Simulation summary

1. interstitial Rh in amorphous Si₃N₄, net charge +1, mean of per-cell minimum-energy sites: r2SCAN (remark: this method missed its lab check; a learned potential made the glass; the guest binds to a flaw of the glass in some cells) distance from Rh to its nearest atom 2.03 Å